At the HSE06-D3(BJ) on r2SCAN+rVV10 geometries level, a bilayer of GaSe-type Ga2SSe (S-Ga-Ga-Se from the bottom) on GaSe-type Ga2SSe (Se-Ga-Ga-S from the bottom) in AbbA AccA stacking (sites lettered from the bottom, anions in capitals) (remark: not checked against measurements; sensitive to the layer spacing, which this method didn't relax) shows an energy relative to AbbA BaaB stacking of 95.12 meV per unit cell.
At the r2SCAN level, Ag on the Ti site at the (113) twin boundary in C54 TiSi2 (Ti-site substitution at a distance of 3.5 Å from the boundary plane, 0.72 nm² per solute atom, lattice parameters ordered a < b < c) (remark: not checked against measurements) shows a segregation energy from a substitutional site in bulk TiSi2 (negative if bound) of -0.22 eV.
At the HSE06 level, oxygen vacancy near the Al2O3/Al0.25Ga0.75N(0001) interface (0.8 Å into amorphous Al2O3 from interface 1, Ga face (0001) of Al0.25Ga0.75N against Al2O3, site bonded to 2 Al + 1 Ga) (remark: one site in one model) shows a shortest distance across the vacancy, Al-Al (charge state 0) of 2.71 Å.
At the HISS + one-dimensional multiphonon theory with HSE06 coupling level, B on Si's site next to Si on N's site in beta-Si3N4 (P63/m) (on the N site with 3 Si neighbours at a mean 1.74 Å, net spin 1 μB at charge -1 and 0 μB at charge -2, in a metastable form at charge -1) (remark: one charge is never the lowest (negative U); the same atoms are lower as another defect; such values missed their lab check badly, and real capture can be far faster) shows a direct multiphonon capture cross-section at 300 K (electron capture at charge -1) of 5.6e-23 cm².
According to PBEsol on HSE06 geometries, interstitial H (charge +1; 0.2 Å into the monoclinic HfO2 from the interface; nearest its centre are H at 0.0 Å, O at 1.0 Å and O at 1.9 Å) in a stack of monoclinic HfO2(001) on amorphous SiO2 (remark: atoms' shifts narrowly missed their lab check; one small model of the interface) has an initial-state O 1s binding-energy shift caused by the defect (one atom 3.4 Å from the defect's centre) of 0.26 eV, an initial-state Si 2p binding-energy shift caused by the defect (one atom 3.5 Å from the defect's centre) of 0.25 eV and an initial-state O 1s binding-energy shift caused by the defect (one atom 3.5 Å from the defect's centre) of 0.32 eV.
At the binary-encounter-Bethe (BEB) theory on G0W0 levels//ωB97X-D3(BJ) level, gaseous PH2(NEt2) (name: (diethylamino)phosphine) (remark: not checked against measurements) shows an electron-impact ionization rate coefficient (Maxwellian electrons, kT = 2 eV) of 5.5e-16 m³/s, an electron-impact ionization rate coefficient (Maxwellian electrons, kT = 3 eV) of 4.2e-15 m³/s, an electron-impact ionization rate coefficient (Maxwellian electrons, kT = 5 eV) of 2.6e-14 m³/s and an electron-impact ionization rate coefficient (Maxwellian electrons, kT = 10 eV) of 1.3e-13 m³/s.
At the CCSD(T)//ωB97X-D3(BJ) level, the gas-phase dissociative ionization e⁻ + GaMe2(iBu) → GaMe2 + iBu⁺ (rearranged) + 2 e⁻ (remark: not checked against measurements) shows a thermochemical threshold energy at 0 K of 9.77 eV.
At the PBEsol at r2SCAN's lattice level, a C–vacancy defect pair (C_B–V_N) in zinc-blende BN (charge +1, C3v symmetry, atom: the defect's C, with 3 N as neighbours) shows a single-atom (Einstein) wavenumber (stiffest axis, with all other atoms held) of 916 cm-1.
According to LAK on r2SCAN geometries, an O atom (bonded to 2 Ga and 1 Zn at 1.83 to 1.93 Å) in amorphous Ga-Zn mixed oxide with a molar Ga-to-Zn ratio of 1:1 (no defects, quench #6) (remark: such values missed their lab check; a learned potential made the glass) has a quadrupole coupling C_Q of ¹⁷O of 3.87 MHz.
At the RPBE//rev-vdW-DF2 level, the reaction AlH3(N(CH3)3)* → AlH3* + N(CH3)3* on Al/Ni-terminated NiAl(110) precovered with 0.6 iPr-amd per nm² (1.64 nm² cell, iPr-amd: N,N'-diisopropylacetamidinate) (remark: only an estimate, as no saddle converged) shows an activation barrier from the adsorbed reactant of 0.69 eV and an energy of the transition state relative to the gas-phase reactant of -0.26 eV.
At the r2SCAN with half a core hole level, an O atom (neighbours Ga at 1.85 Å (which has 4 O), Ga at 1.96 Å (5 O), In at 2.13 Å (5 O)) in amorphous In-Ga mixed oxide with a molar In-to-Ga ratio of 1:5 (quenched structure 2, no defects, broadening of 1 eV, energy axis shifted so the ZnO peak matches experiment) (remark: not checked against measurements; a learned potential made the glass) shows a peak cross-section of the O K-edge absorption (1st of 4 peaks) of 1.27 Mb, a peak cross-section of the O K-edge absorption (2nd of 4 peaks) of 0.81 Mb, a peak cross-section of the O K-edge absorption (3rd of 4 peaks) of 0.64 Mb and a peak cross-section of the O K-edge absorption (4th of 4 peaks) of 0.88 Mb.
According to r2SCAN+rVV10, a loss peak (mostly the O-H stretch of weakly hydrogen-bonded OH bonded to two Al; the higher in wavenumber of 2 such) in the infrared difference spectrum (after less before, reacting groups only, field normal to the surface, 20 cm-1 line width) of the step O-H* + O-SiMe2(NMe2)* → (O)2SiMe2* + HNMe2 (earlier: SiMe2(NMe2)2 binds at O-H and loses NMe2 as HNMe2) on hydroxyl-terminated α-Al2O3(0001) (15.3 μ-OH/nm²) (in-plane cell area of 1.4 nm²) (remark: such values missed their lab check in r2SCAN+rVV10; the product may have lower forms) has a harmonic wavenumber of 3894 cm-1.
At the HSE06-D3(BJ)//r2SCAN+rVV10 level, the etch step (*GeH)(*Si)2SiH + H2O2(g) → (*GeH)(*Si)SiH(OH) + *Si(OH) (H2O2 breaking the Si-Si back bond) on Si0.5Ge0.5(100)-(2×1), with one H on each dimer atom (at the Si that starts bonded to H at 1.49, Si at 2.35, Si at 2.36 and Ge at 2.46 Å, whose 2.36 Å bond breaks, 1.22 nm² cell) (remark: its k-points omit Γ, so the gap may be too wide; one random arrangement of the alloy) shows a calculated gap of the thin slab with its surface states (before the step) of 2.07 eV, a highest occupied level of the slab (before the step, relative to vacuum) of -5.27 eV, a lowest unoccupied level of the slab (before the step, relative to vacuum) of -3.20 eV, a calculated gap of the thin slab with its surface states (after the step, with any gaseous product gone) of 2.16 eV, a highest occupied level of the slab (after the step, with any gaseous product gone, relative to vacuum) of -5.01 eV and a lowest unoccupied level of the slab (after the step, with any gaseous product gone, relative to vacuum) of -2.86 eV.
At the HSE06 level, a Ge–vacancy defect pair (Ge_Al–V_Al) in w-AlN (charge 0, spin 1, about C1 symmetry, nucleus: N with 3 Al at 1.87 to 1.88 Å, with the most spin) shows a principal ¹⁴N hyperfine value (smallest in size) of -3.17 MHz, a principal ¹⁴N hyperfine value (middle in size) of -3.42 MHz, a principal ¹⁴N hyperfine value (largest in size) of 51.7 MHz and a core-polarization part of the isotropic ¹⁴N hyperfine coupling of -18.2 MHz.
At the RPBE//rev-vdW-DF2 level, the reaction Pt(CH3)2(CO)2* + H* → Pt(CH3)(CO)2* + CH4* on Si-terminated PtSi(011) (axes b < a < c) precovered with 2.5 H per nm² (1.58 nm² cell) (remark: it may split as it lands) shows an activation barrier from the separately adsorbed reactants of 1.31 eV.
According to r2SCAN+rVV10, a shorted capacitor of polar (Pca21) Hf0.5Zr0.5O2 (001) between Ti-ended TiN(111) electrodes (8 cation planes thick, ordered alloy, rock-salt TiN strained to fit the film, abrupt single-domain model, polarization counted from cubic fluorite, with W in place of the metal of the electrode's first plane at its top interface, polarized toward the top interface) (remark: not checked against measurements) has an out-of-plane polarization in the film's middle as a share of the bulk's of 109 %.
According to r2SCAN+rVV10//rev-vdW-DF2, loss of Br from adsorbed Al(CH3CH(CH2)CH3)Br to the Al-terminated (110) surface of D023 ZrAl3, leaving Al(CH3CH(CH2)CH3)* (remark: this method puts whole depositions too far uphill) has a reaction energy (each species adsorbed separately) of -0.01 eV.
At the r2SCAN+rVV10 level, the etch step (*NH)2(*O)SiF + HCl(g) → (*NH)2SiClF + *OH (HCl breaking the Si-O back bond) on amorphous Si2N2O with 1.7 NH2, 3.4 OH and 3.4 NH per nm² (at the Si that starts bonded to F at 1.59, O at 1.64, N at 1.69 and N at 1.71 Å, whose 1.64 Å bond breaks, 1.18 nm² cell) (remark: one patch of a glass that a learned potential made; one site of one small amorphous model; the surface is metastable, as it has a lower form) shows a Si-Cl distance at the transition state (a bond that the reaction forms) of 2.36 Å, a O-H distance at the transition state (a bond that the reaction forms) of 0.98 Å, a Cl-H distance at the transition state (a bond that the reaction breaks) of 2.46 Å and a Si-O distance at the transition state (a bond that the reaction breaks) of 1.97 Å.
According to HSE06 on r2SCAN geometries, a Ga atom (bonded to 4 O; 2.72 Å from the defect) at an O vacancy (charge +2; the missing O was bonded to 1 Ga and 2 Zn; nearest metals Zn at 2.2 Å, Zn at 2.3 Å, Ga at 2.7 Å, Ga at 3.1 Å and Zn at 3.3 Å) in amorphous Ga-Zn mixed oxide with a molar Ga-to-Zn ratio of 1:5 (remark: such values missed their lab check; a learned potential made the glass; includes a lasting rearrangement of the glass) has a quadrupole coupling C_Q of ⁷¹Ga of 18.7 MHz.
At the LAK with a full core hole on r2SCAN geometries level, an O atom (neighbours Ga at 2.04 Å (which has 5 O), Zn at 2.06 Å (4 O), In at 2.11 Å (4 O), In at 2.26 Å (6 O); 2.77 Å from the defect) at an O vacancy (charge +2; the missing O was bonded to 1 In, 1 Ga and 1 Zn; nearest metals In at 2.3 Å, Zn at 2.7 Å, Zn at 2.7 Å, Ga at 3.2 Å and Ga at 3.4 Å) in amorphous InGaZnO_x (In/Ga/Zn molar ratio 4/2/3) (remark: such values missed their lab check; a learned potential made the glass; includes a lasting rearrangement of the glass) shows a shift of the onset of the O K-edge absorption (relative to the same atom without the defect) of -1.42 eV and a shift of the centroid of the O K-edge absorption (relative to the same atom without the defect) of -0.22 eV.
According to RPBE//r2SCAN+rVV10, the reaction N2H4 → NHNH2* + H* (dissociative adsorption) on bare Ti(0001) (1.19 nm² cell) (remark: r2SCAN+rVV10 missed its lab check on barriers; its electronic state is in doubt; may bind too weakly, as it quenches the slab's magnetism in r2SCAN+rVV10; r2SCAN+rVV10's magnetism here may be an artefact) has an activation barrier (from the adsorbed state) of 0.31 eV.
At the r2SCAN+rVV10 on rev-vdW-DF2 geometries level, an ordered monolayer of the alkyne C12H5F17 (C-H* + R-C≡CH → C-CH=CHR*, R = 1H,1H,2H,2H-perfluorodecyl) on diamond(111), with one H on each top C atom (3.65 molecules per nm², 2 per cell) (remark: this kind of calculation missed its lab check; such changes were mostly too negative) shows a change in work function on coating (the step in the vacuum level, with no band bending) of 1.41 eV.
According to LAK with a full core hole on r2SCAN geometries, an O atom (neighbours Ga at 1.86 Å (which has 4 O), Zn at 1.99 Å (4 O), Zn at 2.09 Å (4 O), In at 2.18 Å (6 O)) in amorphous In-Ga-Zn oxide (In:Ga:Zn = 2:1:3) (defect-free, quenched sample 7, 1 eV broadening, energy scale calibrated to ZnO's measured peak) (remark: such values missed their lab check; a learned potential made the glass) has an onset of the O K-edge absorption (where the cross-section reaches 0.25 Mb) of 532.72 eV, a centroid of the O K-edge absorption (over 528 to 548 eV) of 538.19 eV and a peak energy of the O K-edge absorption (the only peak) of 535.0 eV.
According to r2SCAN, Ti at the Al position (Ti_Al) in AlOs (Pm-3m, #221) has a Bader charge of Ti of 1.55 e, a magnetic moment of Ti of 0 μB, a relaxation volume of 2.5 Å³, a shortest Ti-Os distance of 2.63 Å and a shortest Ti-Al distance of 2.99 Å.